Simulation summary

GaP(110) with a Ti$_3$SiC$_2$ overlayer | r2SCAN with HSE06 band edges (remark: this method failed a lab check: a barrier's change between two contacts on one III–V crystal; this method failed a lab check: a barrier's change between two nitrides or other such compounds on Si or Ge) | barrier height Φ$_{Bn}$ 0.948 eV | barrier height Φ$_{Bp}$ 1.29 eV
cubic PaN(111) on rhombohedral NaRhO$_2$(0001) | r2SCAN+rVV10 | smallest cross-interface atomic separation 2.46 Å | interface dipole (ID) 2.26 eV
Y on AlP(110) | r2SCAN with HSE06 band edges (remark: this method failed a lab check: a barrier's change between two contacts on one III–V crystal; this method failed a lab check: a barrier's change between two nitrides or other such compounds on Si or Ge) | barrier height Φ$_{Bn}$ 0.485 eV | barrier height Φ$_{Bp}$ 1.77 eV
Ni$_4$Fe$_5$ (No. 139) | r2SCAN | lattice mismatch strain on Ge(001) (best symmetry-preserving match) 7.2 % | minimum coincidence cell area A$_{min}$ on Ge(001) (misfit ≤ 2%) 97 Å² | misfit strain for the best simple symmetry-preserving match to Ge(001) 7.2 % | lattice mismatch strain with Ge(001) at the best simple match 7.2 %
Pm-3m YPd3(100) on P63/mmc Ru(10-10) | r2SCAN+rVV10 | work of separation W$_{sep}$ 3.82 J/m^2 | smallest cross-interface atomic separation 2.45 Å | ΔΦ (YPd$_3$ relative to Ru) -0.0363 eV
In0.3125Al0.3125Ga0.375As0.625Sb0.375/In0.875Al0.125As on InAs(001) | HSE06 + SOC | CBO (In$_{0.875}$Al$_{0.125}$As − In$_{0.3125}$Al$_{0.3125}$Ga$_{0.375}$As$_{0.625}$Sb$_{0.375}$) -0.463 eV | VBO (In$_{0.3125}$Al$_{0.3125}$Ga$_{0.375}$As$_{0.625}$Sb$_{0.375}$ − In$_{0.875}$Al$_{0.125}$As) 0.288 eV | calculated energy gap of In$_{0.3125}$Al$_{0.3125}$Ga$_{0.375}$As$_{0.625}$Sb$_{0.375}$ 0.662 eV | calculated energy gap of In$_{0.875}$Al$_{0.125}$As 0.487 eV
SrHfO3/PbZr0.5Hf0.5O3 on LaInO3(001) | a dielectric-dependent hybrid + SOC | VBO (SrHfO$_3$ − PbZr$_{0.5}$Hf$_{0.5}$O$_3$) -1.26 eV | calculated energy gap of SrHfO$_3$ 6.39 eV | calculated energy gap of PbZr$_{0.5}$Hf$_{0.5}$O$_3$ 3.45 eV
Im-3m Cs(111) on R-3m Al4C3(0001) | r2SCAN+rVV10 with HSE06 band edges (remark: this method failed a lab check: a barrier's change between two metals on one substrate) | barrier height Φ$_{Bn}$ 0.0486 eV | barrier height Φ$_{Bp}$ 2.09 eV
orthorhombic Ag$_3$Sn(001) on monoclinic Bi$_2$O$_3$(010) | r2SCAN+rVV10 (remark: this method failed a lab check: work of separation) | work of separation W$_{sep}$ 0.564 J/m^2
Al$_5$CuW$_2$ (No. 123) | r2SCAN | cell volume per atom 14 Å³ per atom
TaHfSe$_4$ (No. 12) | r2SCAN+rVV10 | bulk modulus B$_0$ 40 GPa
BiCuOTe (P4/nmm), (100) surface | r2SCAN+rVV10 | γ$_{surf}$ 0.6 J/m^2
cubic V(110) on cubic Cs(110) | r2SCAN+rVV10 | work of separation W$_{sep}$ 0.995 J/m^2 | smallest cross-interface atomic separation 3.49 Å | ΔΦ (V relative to Cs) 2.78 eV
P63/mmc Cr2AlC(0001) on I-42m Cu2CdGeTe4(110) | r2SCAN+rVV10 | smallest cross-interface atomic separation 2.47 Å | interface dipole (ID) -0.0427 eV
KNbO3/K0.5Na0.5Ta0.75Nb0.25O3 on K0.5Na0.5Ta0.75Nb0.25O3(001) | a dielectric-dependent hybrid + SOC | VBO (KNbO$_3$ − K$_{0.5}$Na$_{0.5}$Ta$_{0.75}$Nb$_{0.25}$O$_3$) 0.137 eV | calculated energy gap of KNbO$_3$ 2.96 eV | calculated energy gap of K$_{0.5}$Na$_{0.5}$Ta$_{0.75}$Nb$_{0.25}$O$_3$ 3.63 eV
ZnHf$_2$N (021) (No. 63) | r2SCAN | work function Φ 3.9 eV
Pnma LaGaO3(100) on Cmce BaSiN2(010) | r2SCAN+rVV10 with HSE06 band edges | VBO (LaGaO$_3$ − BaSiN$_2$) -4.05 eV | CBO (LaGaO$_3$ − BaSiN$_2$) -2.69 eV
cubic Pd(100) on tetragonal Ba$_2$SnO$_4$(001) | r2SCAN+rVV10 (remark: this method failed a lab check: work of separation) | work of separation W$_{sep}$ 1.08 J/m^2
tetragonal ZrO$_2$(100)/monoclinic ZrS$_3$(001) stack | r2SCAN+rVV10 with HSE06 band edges | VBO (ZrO$_2$ − ZrS$_3$) 0.279 eV | CBO (ZrO$_2$ − ZrS$_3$) 4.01 eV
BL ZrTiSe$_4$ | r2SCAN+rVV10 (remark: this method failed a lab check: work of separation) | ideal work of separation 0.312 J/m^2
cubic MgO(100) on trigonal MgBe$_2$N$_2$(10$\bar{1}$1) | r2SCAN+rVV10 | work of separation W$_{sep}$ 1.35 J/m^2 | smallest cross-interface atomic separation 1.75 Å | interface dipole (ID) -0.941 eV
cubic MgS(100)/orthorhombic MgSiN$_2$(010) stack | r2SCAN+rVV10 with HSE06 band edges | VBO (MgS − MgSiN$_2$) 0.167 eV | CBO (MgS − MgSiN$_2$) -1.59 eV
P63mc BeO(11-20) on P213 RuSi(110) | r2SCAN+rVV10 | work of separation W$_{sep}$ 0.658 J/m^2 | smallest cross-interface atomic separation 1.78 Å | interface dipole (ID) -1.81 eV
ScNd$_2$Si$_2$ (No. 127) | r2SCAN | ΔE$_f$ -0.8 eV atom⁻¹